When TaNi15Zn4 (P4/mmm) is calculated with r2SCAN, the volume is 11.2 Å³ per atom.
When SrNiIn3 intermetallic (No. 107) is calculated with r2SCAN, the formation energy is -0.39 eV per atom.
We ran r2SCAN on LaPdAu2Zn2 intermetallic (No. 65) and found that its reflectance (450 nm) is 44 %, its reflectance (550 nm) is 49 %, its reflectance (633 nm) is 63 % and its reflectance (650 nm) is 65 %.
We ran r2SCAN on NiPt intermetallic (No. 1) and found that its states at the Fermi level is 0.84 per eV per atom.
We ran r2SCAN on ThCo2Ge2 (thorium cobalt germanide) (No. 139) and found that its states at Fermi level with spin-orbit coupling is 0.51 per eV per atom.
We ran r2SCAN on Mg4Ag3Ga5 intermetallic (No. 2) and found that its nearest neighbours (Ga–Ga) is 2.55 Å, its nearest neighbours (Ag–Ga) is 2.61 Å, its nearest neighbours (Mg–Ga) is 2.79 Å and its nearest neighbours (Mg–Ag) is 2.81 Å.
When 119Sn Mössbauer spectroscopy of BaSnSb (barium tin antimonide) (No. 129) is calculated with r²SCAN+rVV10, the isomer shift against CaSnO3 or SnO2 (Sn) is 2.58 mm/s, the quadrupole splitting (Sn) is 1.87 mm/s, the field gradient Vzz (Sn) is -22.5 ×10²¹ V/m² and the field gradient's asymmetry (Sn) is 0.00.
When RhIrSe6 (P-1) is calculated with r2SCAN, the formation energy is -0.30 eV per atom.
When Ba2Zn2Ga3 intermetallic (No. 12) is calculated with r2SCAN, the mean interband ε2 from 800 to 2500 nm is 26.
When LaAgSnTe3 (lanthanum silver tin telluride) (No. 63) is calculated with r²SCAN+rVV10, the calculated least direct gap with spin-orbit coupling is 1.16 eV.
We ran r2SCAN on V3Pd4 intermetallic (No. 191) and found that its reflectance (450 nm) is 60 %, its reflectance (550 nm) is 61 %, its reflectance (633 nm) is 60 % and its reflectance (650 nm) is 62 %.
We ran r2SCAN on Pd8Ge2S (No. 12) and found that its absorption of a small sphere in water (400 to 700 nm) is 17 μm²/μm³ and its absorption of a small sphere in water (700 to 1350 nm) is 6.0 μm²/μm³.
We ran r2SCAN on Ti3V3Pt2 intermetallic (No. 155) and found that its electrons per atom (filled shells, Ti 3d) is 3.0, its band centre from the Fermi level (filled shells, Ti 3d) is -1.70 eV, its electrons per atom (filled shells, V 3d) is 3.9, its band centre from the Fermi level (filled shells, V 3d) is -1.47 eV, its electrons per atom (filled shells, Pt 5d) is 8.8 and its band centre from the Fermi level (filled shells, Pt 5d) is -4.44 eV.
When FrNaF2 (francium sodium fluoride) (No. 129) is calculated with r2SCAN, the mean Bader basin volume (Fr) is 38.9 Å³, the mean Bader basin volume (Na) is 8.1 Å³ and the mean Bader basin volume (F) is 17.4 Å³.
We ran r2SCAN on K5Np2F12 (potassium neptunium fluoride) (No. 12) and found that its magnetic moment is 0.37 μB per atom.
We ran HSE06 on FeNi intermetallic (No. 129) and found that its calculated band gap is 0.00 eV.
When 193Ir Mössbauer spectroscopy of SrIr4P3 (strontium iridium phosphide) (No. 123) is calculated with r2SCAN, the isomer shift against Ir metal (Ir) is -0.67 mm/s.
When Ca2Rh4CuAs3 (calcium rhodium copper arsenide) (No. 115) is calculated with r2SCAN, the unscreened plasma energy of free electrons is 3.49 eV, the least unscreened plasma energy over polarisations is 3.29 eV, the lowest plasmon is 14.87 eV, the plasmonic quality −ε1/ε2 at 633 nm is 0.24, the sunlight absorbed by an opaque piece is 43 % and the daylight through a 10 nm film is 31 %.
When NaHF2 (sodium bifluoride) (No. 140) is calculated with r2SCAN, the bulk over shear modulus is 1.77, the longitudinal sound speed is 5.41 km/s, the transverse sound speed is 3.07 km/s, the mean sound speed is 3.41 km/s, the Debye temperature is 479 K and the minimum lattice thermal conductivity is 1.4 W/(m K).
When RbTlCdCl6 (rubidium thallium cadmium chloride) (No. 149) is calculated with r²SCAN+rVV10, the calculated band gap is 2.84 eV.
We ran r2SCAN on MoNi5Zn4 intermetallic (No. 123) and found that its states at the Fermi level is 0.42 per eV per atom.
When La2NiIr intermetallic (No. 38) is calculated with r2SCAN, the absorption of a small sphere in water (400 to 700 nm) is 13 μm²/μm³ and the absorption of a small sphere in water (700 to 1350 nm) is 4.2 μm²/μm³.
When Zr3Hg intermetallic (No. 223) is calculated with r2SCAN, the mean Bader charge (Zr) is 0.68 e and the mean Bader charge (Hg) is -2.03 e.
When Mg2ZnNiO4 (magnesium zinc nickel oxide) (No. 10) is calculated with r²SCAN+U shifted to the HSE06 gap, the onset of direct absorption at 1 per μm is 5.12 eV, the calculated onset above band gap is 0.46 eV, the onset of direct absorption at 10 per μm is 5.51 eV, the direct absorption at 589 nm is 0.00 per μm and the efficiency of an ideal solar cell 0.5 μm thick by direct absorption is 0.0 %.